Simulation summary

HfTi3P2 (I4mm), neutral Hf vacancy, Hf-rich | r²SCAN (remark: ends as Ti on Hf's site beside a vacancy of Ti) | formation energy: 1.25 eV
tetragonal La₂Pt₄CuSb₃ (P-4m2, no. 115) | r²SCAN | (Vxx − Vyy)/Vzz at the La site: 0.21
melt-quenched amorphous Fe–Mo–B (73 at.% Fe, 5 at.% Mo and 22 at.% B) | r²SCAN (remark: a learned potential made the glass; the density missed its lab check) | modulus of elasticity: 166.163 GPa | mean coordination by solid-angle shells: 12.200 | mean bond length by solid-angle shells: 2.482 Å
monoclinic Ag₃SbSe₂S₂ (C2, no. 5) | r²SCAN+rVV10 | square root of the per-axis mean-square displacement (MSD) of Ag at 0 K: 0.055 angstrom | square root of the per-axis mean-square displacement (MSD) of Sb at 0 K: 0.040 angstrom | square root of the per-axis mean-square displacement (MSD) of Se at 0 K: 0.049 angstrom | square root of the per-axis mean-square displacement (MSD) of S at 0 K: 0.056 angstrom
orthorhombic La₃AuN (Pnma, no. 62) | r²SCAN+rVV10 | Vzz at the Au nucleus: 7.61 ×10²¹ V/m² | (Vxx − Vyy)/Vzz at the Au site: 0.13 | magnitude of CQ(Au): 101 MHz | maximum gold nuclear quadrupole resonance (NQR) frequency: 50.5 MHz
monolayer WSTe stacked on monolayer PbI₂ | r²SCAN+rVV10 with HSE06 band edges | conduction-band offset (WSTe minus PbI₂): 1.351 eV
monoclinic ZnMo₂O₇ (P2₁, no. 4), substitutional Nb impurity at the Mo site, under growth conditions most conducive to the defect, on the 2a site at (0.39, 0.62, 0.34) | r²SCAN with HSE06 band edges (remark: further charges may be stable) | formation energy (charge 0, Fermi level at VBM): 2.30 eV | formation energy (charge -1, Fermi level at VBM): 4.04 eV
21R-SiC (R3m, no. 160), positive charge carriers (holes) | r²SCAN + spin-orbit coupling | Seebeck coefficient α for a doping density of 1e+18/cm³ at 600 K: 695 uV/K
tetragonal Ag₂InGaS₄ (I-4, no. 82) | GW (G0W0@r²SCAN) | calculated energy gap: 2.10 eV
rhombohedral CuGePS (R3m, no. 160), substitutional F impurity at the S site | HSE | (+1/-1) thermodynamic transition level above the valence band edge: 0.46 eV | (+1/-1) thermodynamic transition level below the conduction band edge: 0.19 eV
tetragonal Sc₂Rh₄Ir₂C (I4/mmm, no. 139) | r²SCAN | Vzz at the Rh nucleus: 1.87 ×10²¹ V/m² | (Vxx − Vyy)/Vzz at the Rh site: 0.53
rhombohedral MoTeO₆ (R-3, no. 148), substitutional Nb impurity at the Mo site, equilibrated with the crystal's decomposition phases | r²SCAN with HSE06 band edges | E_form (EF at midgap): 0.64 eV
Ca2FeNi3Ge4 (P-4m2) | r²SCAN + spin-orbit coupling | orbital moment per Fe atom (M ∥ c): 0.048 μ_B | m_orb(Fe) for M ∥ b: 0.070 μ_B
monoclinic ZrTiN (C2/m, no. 12) | r²SCAN | elastic shear modulus: 83.5 GPa | universal anisotropy factor AU: 2.3
orthorhombic Sr₂MgBiSb (Cmc2₁, no. 36), substitutional C impurity at the Bi site | DD-RSH-CAM (remark: further charges may be stable) | (0/-1) thermodynamic transition level above the valence band edge: 0.50 eV | (0/-1) thermodynamic transition level below the conduction band edge: 0.75 eV
monoclinic Sr₄Pd₂Bi₅ (P2/m, no. 10) | r²SCAN+rVV10 | T_lum (film thickness 10 nm): 35 %
AuTe2Cl (Cmcm), electrons | HSE06 + spin-orbit coupling | Seebeck coefficient α for a doping density of 1e+18/cm³ at room temperature: 6 uV/K | Seebeck coefficient α for a doping density of 1e+19/cm³ at room temperature: 4 uV/K | Seebeck coefficient α for a doping density of 1e+20/cm³ at room temperature: -8 uV/K
KHTeOF4 (P21) | r²SCAN | RMS atomic displacement (Te, a axis, 298 K): 0.131 angstrom | root-mean-square displacement of tellurium atoms along b at 298 K: 0.149 angstrom | u_rms,∥c(Te, 298 K): 0.138 angstrom | RMS atomic displacement (O, a axis, 298 K): 0.138 angstrom | root-mean-square displacement of oxygen atoms along b at 298 K: 0.199 angstrom | u_rms,∥c(O, 298 K): 0.147 angstrom
monoclinic K₈Br₄Cl₃ (C2/m, no. 12) | r²SCAN+rVV10 shifted to the HSE06 gap | calculated optical absorption onset relative to Eg: 0.24 eV | direct optical absorption onset E_onset at 10 μm⁻¹: 1.12 eV | linear absorption coefficient (direct transitions, 589 nm): 17 per μm | photovoltaic efficiency limit of a 0.5 μm film from direct optical transitions: 11.0 %
monoclinic LiBa₂OsN₄ (P2₁/m, no. 11), Mössbauer signal from 189Os nuclei | r²SCAN | quadrupolar coupling constant at the Os nucleus: -3.00 mm/s | Vzz at the Os nucleus: -4.21 ×10²¹ V/m² | (Vxx − Vyy)/Vzz at the Os site: 0.18
tetragonal BaMnC (P4/nmm, no. 129) | r²SCAN+rVV10 | magnitude of CQ(Mn): 42.5 MHz | maximum manganese nuclear quadrupole resonance (NQR) frequency: 12.7 MHz | Vzz at the C nucleus: 0.85 ×10²¹ V/m² | (Vxx − Vyy)/Vzz at the C site: 0.00
tetragonal MgZnSn₂As₄ (I-4, no. 82), As vacancy | HSE | (+1/0) thermodynamic transition level above the valence band edge: 0.35 eV | (+1/0) thermodynamic transition level below the conduction band edge: 0.62 eV | (0/-1) thermodynamic transition level above the valence band edge: 0.58 eV | (0/-1) thermodynamic transition level below the conduction band edge: 0.40 eV
monoclinic Rb₃CeBi₂S₆ (C2/m, no. 12) | r²SCAN+rVV10 | Vzz at the Bi nucleus: -0.98 ×10²¹ V/m² | (Vxx − Vyy)/Vzz at the Bi site: 0.01 | magnitude of CQ(Bi): 10.0 MHz | maximum bismuth nuclear quadrupole resonance (NQR) frequency: 1.67 MHz
monoclinic Ba₂Ce₂O₅ (C2/m, no. 12) | HSE | calculated energy gap: 2.14 eV